Computed values

trigonal CHfN2Ti2 [P3m1, No. 156] by PET-OMat-S (machine-learned potential) => isotropic shear modulus μ (Hill approximation) 163.4 GPa, VRH-averaged elastic modulus E 403.1 GPa, elastic stiffness constant C11 465.4 GPa, elastic stiffness constant C12 141.5 GPa, elastic stiffness constant C13 150.6 GPa, elastic stiffness constant C33 451.6 GPa